rhombohedral perovskite lanthanum aluminate, H at an interstitial site neighboring a F atom occupying an O lattice site, charge state 0, C1 symmetry by HSE06 at r2SCAN's lattice => H–Al bond length at the defect (80-site supercell, single k-point) 1.854 Å, F–Al bond length at the defect (80-site supercell, single k-point) 1.883 Å
alpha-alumina (R-3c, rhombohedral), Y atom occupying an Al lattice site neighboring a C atom occupying an Al lattice site, charge 0, spin 1/2, about C1 symmetry, nucleus: Y with 7 O at 1.98 to 2.98 Å, part of the defect, 3.19 Å from the atom with the most spin by r2SCAN on HSE06 geometries (remark: the isotropic part lacks core polarization) => isotropic part of the ⁸⁹Y hyperfine tensor -8.74 MHz, A_dip(⁸⁹Y) (A∥ = A_iso + 2A_dip) -0.70 MHz
Ge(100)-(2×1) slab with one OH at the same end of every dimer in a row and one H at the opposite end, Si atom (in Cl2HSi; bonded to H and 2 Cl, and to O of the surface) of reacted SiH2Cl2 (split into Cl2H2OSi (with OH from the slab, with no bond to the surface) and H (on Ge)), adsorption density 0.78 nm⁻² by PBEsol ΔSCF on r2SCAN+rVV10 geometries (remark: its lab check passed, but had no case like this; other products may be lower) => Si 2p3/2 core ionization energy (relative to the vacuum level of the surface with no adsorbate, calibrated using one experimental peak) 107.47 eV
amorphous Si2N2O with 1.7 NH2, 3.4 OH and 3.4 NH per nm², reaction NH2* + MeOH → OMe* + NH3 (surface group's replacement), 1.18 nm² cell by HSE06-D3(BJ)//r2SCAN+rVV10 (remark: not checked against measurements; a more strongly bound state lies off this path; its edge-sharing tetrahedra may be unusually reactive; one patch of a glass that a learned potential made; the gas binds more strongly elsewhere, from where a barrier would be higher) => reaction barrier with respect to the adsorbed initial state 1.21 eV